First-principles data

Task: estimate the HSE06-D3(BJ)//r2SCAN+rVV10 result for the reaction [C2H3O2]* + Ru(dmbd)(CO)3 → [C2H3O2]Ru(dmbd)(CO)2* + CO (Ru(dmbd)(CO)3 = tricarbonyl(2,3-dimethylbutadiene)ruthenium) at a full inhibitor layer of acetic acid (bound by AcOH + OH* → C2H3O2* + H2O; 3.4 per nm²), less one molecule per cell, on amorphous SiO2 with 4.1 OH per nm² (1.45 nm² cell) (remark: not checked against measurements; one patch of a glass that a learned potential made; the slab has a lower form).
Answer: energy change of reaction from isolated reactants to adsorbed products 0.62 eV and E(separated products) − E(separated reactants) 0.82 eV

Task: estimate the optB88-vdW//rev-vdW-DF2 result for cyclo[CH$_2$CH$_2$CH$_2$CH$_2$CH]* + * → cyclo[CH$_2$CH$_2$CH$_2$CHCH]* + H* on CoSi(100) (Co/Si-terminated) (remark: not checked against measurements).
Answer: energy change of the surface reaction, each species adsorbed on its own 0.03 eV

Task: estimate the r2SCAN+rVV10//rev-vdW-DF2 result for the reaction of adsorbed Zn(C$_2$H$_5$)$_2$ with adsorbed MoO$_2$F$_2$ to form adsorbed Zn(C$_2$H$_5$)$_2$F and MoO$_2$F on Mo(110) (remark: this method puts whole depositions too far uphill; a bond is so stretched that an adsorbate may be little more than its pieces).
Answer: energy change of the surface reaction, each species adsorbed on its own -0.14 eV

Q: What does RPBE//rev-vdW-DF2 give for the reaction CH3CNC* + O* → CH2CNC* + OH* on Ru(10-15) (remark: not checked against measurements)?
A: The energy change of the surface reaction, each species adsorbed on its own is 0.43 eV.

Task: estimate the r2SCAN+rVV10 result for the reaction HfCl4 → HfCl3* + Cl* at a full inhibitor layer of (dimethylamino)dimethyl(octyl)silane (bound by SiMe2(nOct)(NMe2) → SiC12H28N* + ½ H2; 1.3 per nm²) on clean (111) surface of copper (A = 1.48 nm² per cell) (remark: not checked against measurements; the inhibitors move aside, over an unknown barrier).
Answer: energy change of reaction from isolated reactants to adsorbed products -0.88 eV

Task: estimate the optB88-vdW//rev-vdW-DF2 result for the decomposition of surface-bound SiCl(CH$_3$)$_3$ to surface-bound Si(CH$_3$)$_3$ and chlorine adatom on Ir(111) (remark: not checked against measurements).
Answer: energy change of the surface reaction, each species adsorbed on its own -0.61 eV

Q: What does optB88-vdW//rev-vdW-DF2 give for the reaction AlH2(acac)* → AlH(acac)* + H* on Al/Sc-terminated Al3Sc(111) (acac: acetylacetonate) (remark: this method puts whole depositions too far uphill)?
A: The energy change of the surface reaction, each species adsorbed on its own is -0.20 eV.

Task: estimate the rev-vdW-DF2 result for loss of one H atom from adsorbed AlH(CH$_3$O) to the surface, forming Al(CH$_3$O)* and H*, on Al-terminated Al$_3$Ta(110) (remark: this method puts whole depositions too far uphill).
Answer: energy change of the surface reaction, each species adsorbed on its own 0.82 eV